First-principles data

Compound	Space group	Case	Theory	Theoretical E_g (direct) [eV]
AuGaTe2	P1	-0.5% biaxial strain in the (001) plane	r2SCAN+D3(BJ)-ATM	1.004
SrMg2Bi2	No. 164	-	HSEsol	1.043